Ir(111) at a terrace loading of 3.9 Cl/nm², etch step *IrCl3 + *Cl → IrCl4(g) (the Ir is an adatom, and takes Cl from the terrace), 1.02 nm² cell | RPBE//r2SCAN+rVV10 (remark: not checked against measurements; the open-shell product is less sure) | overall barrier including desorption (largest rise from any state to a later one): 2.39 eV
NH₂/NH-terminated β-Si₃N₄(0001) (6.0 NH₂ nm⁻², 6.0 NH nm⁻²), reaction N-H* + MgCp2 → N-Mg(C5H5)* + CpH (first ligand exchange), 1.50 nm² cell | ωB97M-V//r2SCAN+rVV10 (remark: r2SCAN+rVV10 missed its lab check on barriers; a higher saddle may lie on the way; includes a rearrangement after desorption) | overall energy barrier including desorption (largest rise from any state to a later one): 1.53 eV
hydroxylated monoclinic HfO₂(-111) with 2.3×10¹⁴ terminal and 2.3×10¹⁴ bridging OH/cm², etch step *Hf + *OH + HF(g) + NH3(g) → *Hf-F + H2O(g) + NH3(g) (HF turning OH into H2O, with NH3 as the proton's relay), 1.31 nm² cell | rev-vdW-DF2//r2SCAN+rVV10 (remark: not checked against measurements; no saddle was found; the barrier from the intact adsorbed state is unknown) | overall barrier including desorption (largest rise from any state to a later one): 1.76 eV
fluorinated rutile SnO2(110), with 4.7 terminal F and 4.7 bridging F per nm², etch step *SnF + *O + HF(g) + HF(g) → *SnF-F + *O-H + HF(g) (HF splitting its H-F bond over SnF and O, with a second HF as the proton's relay), 1.29 nm² cell | HSE06-D3(BJ)//r2SCAN+rVV10 (remark: not checked against measurements; a higher saddle may lie on the way; other bonds change too; sensitive to the slab's thickness; the saddle covers only a later part of the step) | overall energy barrier (largest increase from any state to a subsequent one, including desorption): 1.88 eV
inward B diffusion at Rh(111), 1.8 B atoms/nm², from its most stable site up to 2.15 Å deep to that 2.15 to 4.3 Å deep | RPBE on rescaled rev-vdW-DF2 geometries (remark: not checked against measurements) | overall electronic energy barrier (w/o ZPVE): 2.76 eV
Mo(110) at a terrace loading of 8.0 F/nm², etch step *MoF3 + *F → MoF4(g) (the Mo is an adatom, and takes F from the terrace), 1.12 nm² cell | r2SCAN+rVV10 (remark: not checked against measurements; the open-shell product is less sure) | overall barrier including desorption (largest rise from any state to a later one): 4.07 eV
inward diffusion of P at the Al-terminated γ-TiAl(110) surface, indices of the four-atom cell, 1.5 P atoms/nm², from its most stable site on the surface to that up to 2.15 Å deep | RPBE on rescaled rev-vdW-DF2 geometries (remark: not checked against measurements; the saddle leads to a state with a displaced host atom) | overall electronic energy barrier (w/o ZPVE): 2.06 eV
outward S diffusion at RuAl(100) (Al-terminated), 1.4 S atoms/nm², from its most stable site 2.15 to 4.3 Å deep to that up to 2.15 Å deep | rev-vdW-DF2 (remark: not checked against measurements; the saddle leads to a state with a displaced host atom) | overall electronic energy barrier (w/o ZPVE): 0.68 eV | shift in activation energy due to zero-point vibrations: -0.03 eV | frequency factor at 300 °C: 8.8e+12 s⁻¹